crystal, space group, case, observed, method, remark, result
Ga8P7Sb, I-42m, on the lattice of Ga8As7Sb, -, TASK, -, calculated bandgap 1.66 eV
Ba₃OS₂, P3̄m1, "P3m1 ordering, 33% unlike pairs", -, SevenNet-l3i5 (machine-learned potential), -, V/N 29.2 Å^3/atom
Co₂CrGe, P4/mmm, -, -, r2SCAN, -, magnetic moment 1.00 μB per atom
Hg₄CdSe₃STe, C222₁, -, -, vdW-DF3-opt1, doubtful: it includes the strain energy of another functional's geometry, E_form -0.21 eV per atom
MnCo2, Fd-3m, on the lattice of TiCo2, -, PBEsol, -, second-order elastic constant C44 91.78 GPa; largest local spin magnetic moment μ_spin 3.367 μ_B; Poisson's ratio from the Hill-averaged bulk and shear moduli 0.331; longitudinal sound speed in the polycrystalline material 5.720 km/s; transverse sound velocity v_t of the polycrystalline aggregate 2.872 km/s; θ_D from the mean sound velocity 422.6 K
Al₃LaMg₄, P4/mmm, -, -, vdW-DF-C09, -, V/N 24.0 Å^3/atom
CF₄, Cmc2₁, under 2 GPa, -, r2SCANh, -, calculated bandgap 11.80 eV
MnSe, P3̄m1, "(0001) in-plane biaxial strain of +2%, no out-of-plane cell relaxation", "unstrained MnSe (NaCl type, Fm-3m): band gap 2.5 eV", r2SCAN, -, calculated bandgap 1.62 eV
Rb2AgBr7, I4/mmm, -, -, LAK, -, reciprocal of the direction-averaged inverse hole effective mass 0.408 m₀
GaMo, R3̄m, -, -, PBEsol+DMFT, -, long-time d-shell moment in the paramagnet (maximum over sites) 0.138 μ_B; largest instantaneous d-shell moment m_inst 1.754 μ_B; mass enhancement m*/m 1.136
ordered CdS₀.₂₅Se₀.₇₅, Pmm2, -, -, PET-OMat-S+D3(BJ) (machine-learned potential), -, V/N 27.8 Å^3/atom
Y₂Co₂CIn₂, C2/m, under 5 GPa, -, r2SCAN, -, average DOS within approximately ±0.2 eV of the Fermi level 0.563 states/eV per atom
CuNb₆AsP, P6̄, -, -, PBEsol+DMFT, -, long-time d-shell moment in the paramagnet (maximum over sites) 0.135 μ_B; largest instantaneous d-shell moment m_inst 1.747 μ_B; mass enhancement m*/m 1.114
CuCoRhIr, P3m1, -, -, PBEsol, -, average DOS within approximately ±0.2 eV of the Fermi level 1.004 states/eV per atom; average v_F 3.315 10⁵ m/s; spin polarisation of the electronic states near the Fermi level 16.22 %; largest local spin magnetic moment μ_spin 1.841 μ_B
Hf2OCl5, I4/mmm, -2% biaxial strain in the (001) plane, -, r2SCAN, -, average DOS within approximately ±0.2 eV of the Fermi level 0.293 states/eV per atom; total energy per atom referenced to zero strain 11.73 meV per atom; direction-averaged in-plane stress σ_ip (positive for tension) -3.460 GPa
Ba₃SiS, Imma, -, -, MACE-MPA-0+D3(BJ) (machine-learned potential), without LO-TO splitting, highest phonon wavenumber at q = 0 (without LO–TO splitting) 243 1/cm
Rh₅Mo, Cmmm, -, -, r2SCAN, -, V/N 14.0 Å^3/atom
Ni3Sb4, C2/m, at 5 GPa, -, PBEsol, -, V/N 17.5 Å^3/atom
IrAgCuBr₆, R3, "biaxial ε_∥ = -2.4%, (0001) plane", -, LDA, doubtful: the smearing may have much effect on the result, magnetic moment 0.07 μB per atom
CoPt12Li3, P4/mmm, -, -, PBEsol, -, V/N 14.0 Å^3/atom
Sc₄SrCaO₈, P3̄1m, -, -, PBEsol, -, E_form -3.16 eV per atom
FeCrB₈, Pmn2₁, under 8 GPa, -, PBEsol, -, average DOS within approximately ±0.4 eV of the Fermi level 0.245 states/eV per atom
Al₄Cu₅Pt, P3m1, "biaxial ε_∥ = -1.2%, (0001) plane", -, HSE06, doubtful, average DOS within approximately ±0.2 eV of the Fermi level 0.331 states/eV per atom
PbPd₅Ge, P4/mmm, -, -, HSE06, -, softest optical mode frequency at q = 0 (negative if unstable) 79.09 1/cm